| Formula | Space group | System | Method | Remark | Result |
|---|---|---|---|---|---|
| ordered Si$_{0.5}$Ge$_{0.5}$ | #1 | aluminum dopant on a silicon site (site 3 of 4), 1 in every 16 substituted | LAK | doubtful: it includes the strain energy of another functional's geometry | energy of substitution 0.76 eV |
| SnPb2Si | P3m1 | - | LDA | - | volumetric mass density 7.213 g/cm³; nearest-neighbor distance averaged over all atoms 2.707 angstrom; cell length a 4.477 angstrom; lattice constant c 7.444 angstrom; average bond length from Si to its 4 closest atoms 2.695 angstrom; average bond length from Pb to its 4 closest atoms 2.761 angstrom |
| (101) NiRu surface | #123 | film thickness 17.0 Å | SevenNet-l3i5 (machine-learned potential) | - | surface energy σ 1.88 J m⁻² |
| CrHfN$_3$Zr | #156 | neutral antisite chromium on the zirconium sublattice, periodic cell with 24 atoms | PBE | - | density of states N(E) averaged over approximately E$_F$ ± 0.4 eV 0.371 states/eV per atom; spin polarization ratio near the Fermi energy 1.99 %; total spin magnetic moment of the cell 11.32 μB; largest local magnetic moment (spin contribution) 2.591 μB |
| Al$_3$Ga$_2$InP$_6$ | #8 | - | PBEsol | - | orientationally averaged effective hole mass (harmonic average) 0.341 m0; arithmetic mean of the Voigt and Reuss shear moduli 43.71 GPa; VRH Young's modulus 111.4 GPa; highest Γ-point phonon frequency of the simulation cell 436.0 cm⁻¹ |
| (10$\bar{1}$1) Ni$_4$Pd surface | #166 | film thickness 8.8 Å | PBEsol | - | density of states N(E) averaged over approximately E$_F$ ± 0.2 eV 1.601 states/eV per atom; spin polarization ratio near the Fermi energy -74.75 %; largest local magnetic moment (spin contribution) 0.824 μB |
| Co$_3$Ni$_3$Pt$_2$ | #12 | - | optB86b-vdW | doubtful: it includes the strain energy of another functional's geometry | E$_{form}$ -0.01 eV atom⁻¹ |
| C$_2$Ga$_{13}$ | #166 | neutral missing gallium atom (next to 6 Ga), periodic cell with 30 atoms | PBEsol | - | mean radial displacement of the defect's first coordination shell (positive outward) -0.295 angstrom; maximum atomic displacement in the host lattice 0.727 angstrom |